DFT results

We ran rSCAN on BaSrAlNbO6 (I4/mmm, tetragonal) (remark: doubtful: it includes the strain energy of another functional's geometry) and found that its formation enthalpy is -3.26 eV atom⁻¹.